| Formula | Case | Theory | Remark | Result |
|---|---|---|---|---|
| reaction MoHCp(CO)3* → MoH(cyclo[CCHCHCHCH])(CO)3* + H* on Mo(110) precovered with 11.4 H per nm² | 1.75 nm² cell | RPBE//rev-vdW-DF2 | it may split as it lands; the barrier may be far too high, as the path may not begin at the reactant's lowest pose | reaction barrier measured from the adsorbed reactant 1.79 eV |
| reaction Ir(CH2CHCHCH2)(Cp)* → Ir(CH2CHCCH2)(Cp)* + H* on Ir(211) precovered with 7.7 O per nm² | 1.82 nm² cell | RPBE//rev-vdW-DF2 | the barrier may be too high, as the path starts above the reactants' lowest state; the reactant is unbound in this method, so this means little | reaction barrier measured from the adsorbed reactant 1.38 eV |
| the reaction SiF2N(CH3)2* → SiFN(CH3)2* + F* on Si-terminated HfSi(210) (axes b < c < a) | - | RPBE//rev-vdW-DF2 | - | reaction barrier measured from the adsorbed reactant 0.26 eV |
| the reaction CH3F* → CH3* + F* on Rh(100) | - | optB88-vdW//rev-vdW-DF2 | the same calculation in rev-vdW-DF2 missed its lab check; a lower path, on which other bonds change too, may exist | reaction barrier measured from the adsorbed reactant 1.33 eV; apparent activation barrier, referenced to the gas-phase reactant 1.03 eV |
| dissociation of adsorbed SiH3Cl into adsorbed SiH2Cl and H on Cl-covered, Si-terminated tetragonal WSi2(112) (8.0 Cl nm⁻²) | 1.24 nm² cell | RPBE//rev-vdW-DF2 | the surface itself rearranges; the layer has a lower arrangement that the search missed; the layer rearranges into a higher form than its reference, and a lower one may exist; may include a further rebuilding of the surface; the reactant is unbound in this method, so this means little | reaction barrier measured from the adsorbed reactant 1.85 eV |
| reaction HCl* → Cl* + H* on Si-terminated PtSi(011) (axes b < a < c) precovered with 6.3 Cl per nm² | 1.58 nm² cell | RPBE//rev-vdW-DF2 | the surface itself rearranges | reaction barrier measured from the adsorbed reactant 1.32 eV; apparent activation barrier, referenced to the gas-phase reactant 1.34 eV; change in transition-state energy from the clean surface, with both energies relative to the gas 1.14 eV |
| fragmentation of surface-bound Co(CH2CHCH2)(CO)3 into Co(CH2CHCH2)(CO)2 and CO adsorbates on Si-terminated CoSi2(111) after preadsorption of 6.1 × 10¹⁴ Co atoms/cm² | 1.49 nm² cell | RPBE//rev-vdW-DF2 | a bond is so stretched that an adsorbate may be little more than its pieces; the barrier may be far too high, as the path may not begin at the reactant's lowest pose | reaction barrier measured from the adsorbed reactant 0.62 eV |
| dissociation of adsorbed MoF6 into adsorbed MoF5 and F on Mo/Si-terminated tetragonal MoSi2(110) | - | rev-vdW-DF2 | this method missed its lab check; DFT didn't follow the whole path | reaction barrier measured from the adsorbed reactant 0.18 eV; apparent activation barrier, referenced to the gas-phase reactant -1.76 eV |